Computed values

With r2SCAN + SOC, we obtain for Rb2Li2ZrS4 [C2/m] a spin-orbit-induced spin splitting in the valence band of 0.00 meV, a linear spin-splitting coefficient for holes of 0.00 eV Å, a spin-splitting energy ΔE (CB) of 0.00 meV and a conduction-band spin-splitting coefficient α of 0.00 eV Å.
Calculations on KLi2CuI4 [I-42m] with r2SCAN + SOC yield a spin-orbit-induced spin splitting in the valence band of 67 meV and a spin-splitting energy ΔE (CB) of 0.00 meV.
Calculations on IBr [Cmcm] with r2SCAN + SOC yield a spin-orbit-induced spin splitting in the valence band of 0.00 meV, a linear spin-splitting coefficient for holes of 0.00 eV Å, a spin-splitting energy ΔE (CB) of 0.00 meV and a conduction-band spin-splitting coefficient α of 0.00 eV Å.
With r2SCAN + SOC, we obtain for Rb2Ca2Si3O9 [Pc] a spin-orbit-induced spin splitting in the valence band of 2 meV and a spin-splitting energy ΔE (CB) of 0.00 meV.
Calculations on AsOF [Pna2_1] with r2SCAN + SOC yield a spin-orbit-induced spin splitting in the valence band of 0.00 meV and a spin-splitting energy ΔE (CB) of 6 meV.
With r2SCAN + SOC, we obtain for gibbsite Al(OH)3 a spin-orbit-induced spin splitting in the valence band of 0.00 meV, a linear spin-splitting coefficient for holes of 0.00 eV Å, a spin-splitting energy ΔE (CB) of 0.00 meV and a conduction-band spin-splitting coefficient α of 0.00 eV Å.
Calculations on Sr3Ga10TiO20 [C2/m] with r2SCAN + SOC yield a spin-orbit-induced spin splitting in the valence band of 0.00 meV, a linear spin-splitting coefficient for holes of 0.00 eV Å, a spin-splitting energy ΔE (CB) of 0.00 meV and a conduction-band spin-splitting coefficient α of 0.00 eV Å.
With r2SCAN + SOC, we obtain for RbSbTe2 [R-3m] a spin-orbit-induced spin splitting in the valence band of 0.00 meV, a linear spin-splitting coefficient for holes of 0.00 eV Å, a spin-splitting energy ΔE (CB) of 0.00 meV and a conduction-band spin-splitting coefficient α of 0.00 eV Å.
With r2SCAN + SOC, we obtain for Ba2PaN3 [C2/m] a spin-orbit-induced spin splitting in the valence band of 0.00 meV, a linear spin-splitting coefficient for holes of 0.00 eV Å, a spin-splitting energy ΔE (CB) of 0.00 meV and a conduction-band spin-splitting coefficient α of 0.00 eV Å.
Calculations on Ca6PbO8 [Fm-3m] with r2SCAN + SOC yield a spin-orbit-induced spin splitting in the valence band of 0.00 meV, a linear spin-splitting coefficient for holes of 0.00 eV Å, a spin-splitting energy ΔE (CB) of 0.00 meV and a conduction-band spin-splitting coefficient α of 0.00 eV Å.
Calculations on C3H5KN4O3S [P21/c] with r2SCAN + SOC yield a spin-orbit-induced spin splitting in the valence band of 0.00 meV, a linear spin-splitting coefficient for holes of 0.00 eV Å, a spin-splitting energy ΔE (CB) of 0.00 meV and a conduction-band spin-splitting coefficient α of 0.00 eV Å.
With r2SCAN + SOC, we obtain for KNaReH9 [Pnma] a spin-orbit-induced spin splitting in the valence band of 0.00 meV, a linear spin-splitting coefficient for holes of 0.00 eV Å, a spin-splitting energy ΔE (CB) of 0.00 meV and a conduction-band spin-splitting coefficient α of 0.00 eV Å.
With r2SCAN + SOC, we obtain for TlZnAlF6 [Imma] a spin-orbit-induced spin splitting in the valence band of 0.00 meV, a linear spin-splitting coefficient for holes of 0.00 eV Å, a spin-splitting energy ΔE (CB) of 0.00 meV and a conduction-band spin-splitting coefficient α of 0.00 eV Å.
Calculations on C6H16Cl2P2Sn [P-1] with r2SCAN + SOC yield a spin-orbit-induced spin splitting in the valence band of 0.00 meV, a linear spin-splitting coefficient for holes of 0.00 eV Å, a spin-splitting energy ΔE (CB) of 0.00 meV and a conduction-band spin-splitting coefficient α of 0.00 eV Å.
Calculations on K3RuH7 [Fmm2] with r2SCAN + SOC yield a spin-orbit-induced spin splitting in the valence band of 0.00 meV and a spin-splitting energy ΔE (CB) of 0.00 meV.
Calculations on Cs3RbAu2Sb2 [Pm] with r2SCAN + SOC yield a spin-orbit-induced spin splitting in the valence band of 0.00 meV, a linear spin-splitting coefficient for holes of 0.09 eV Å, a spin-splitting energy ΔE (CB) of 0.00 meV and a conduction-band spin-splitting coefficient α of 0.11 eV Å.
With r2SCAN + SOC, we obtain for Ca2GeO4 [Pnma] a spin-orbit-induced spin splitting in the valence band of 0.00 meV, a linear spin-splitting coefficient for holes of 0.00 eV Å, a spin-splitting energy ΔE (CB) of 0.00 meV and a conduction-band spin-splitting coefficient α of 0.00 eV Å.
With r2SCAN + SOC, we obtain for Tl2BeCl4 [P2_1/m] a spin-orbit-induced spin splitting in the valence band of 0.00 meV, a linear spin-splitting coefficient for holes of 0.00 eV Å, a spin-splitting energy ΔE (CB) of 0.00 meV and a conduction-band spin-splitting coefficient α of 0.00 eV Å.
With r2SCAN + SOC, we obtain for K2TiF6 [Fm-3m] a spin-orbit-induced spin splitting in the valence band of 0.00 meV, a linear spin-splitting coefficient for holes of 0.00 eV Å, a spin-splitting energy ΔE (CB) of 0.00 meV and a conduction-band spin-splitting coefficient α of 0.00 eV Å.
With r2SCAN + SOC, we obtain for Sr2(SeO4)F2 [C2/c] a spin-orbit-induced spin splitting in the valence band of 0.00 meV, a linear spin-splitting coefficient for holes of 0.00 eV Å, a spin-splitting energy ΔE (CB) of 0.00 meV and a conduction-band spin-splitting coefficient α of 0.00 eV Å.
Calculations on LaGeSbO6 [P312] with r2SCAN + SOC yield a spin-orbit-induced spin splitting in the valence band of 1 meV and a spin-splitting energy ΔE (CB) of 0.00 meV.
With r2SCAN + SOC, we obtain for C12H14CoLiN10O2 [C2/c] a spin-orbit-induced spin splitting in the valence band of 0.00 meV, a linear spin-splitting coefficient for holes of 0.00 eV Å, a spin-splitting energy ΔE (CB) of 0.00 meV and a conduction-band spin-splitting coefficient α of 0.00 eV Å.
With r2SCAN + SOC, we obtain for Lu2Si2O7 [P2_1/c] a spin-orbit-induced spin splitting in the valence band of 0.00 meV, a linear spin-splitting coefficient for holes of 0.00 eV Å, a spin-splitting energy ΔE (CB) of 0.00 meV and a conduction-band spin-splitting coefficient α of 0.00 eV Å.
With r2SCAN + SOC, we obtain for AgBi3O6 [P2/m] a spin-orbit-induced spin splitting in the valence band of 0.00 meV, a linear spin-splitting coefficient for holes of 0.00 eV Å, a spin-splitting energy ΔE (CB) of 0.00 meV and a conduction-band spin-splitting coefficient α of 0.00 eV Å.